rev-vdW-DF2 predicts that tetragonal Br₂Ca₃Cu₂O₄ in I4/mmm, no. 139 has a heat of formation of -2.02 eV/atom. r2SCAN predicts that monoclinic CuS₄Zn in P2₁/c, no. 14 has a heat of formation of -0.33 eV/atom.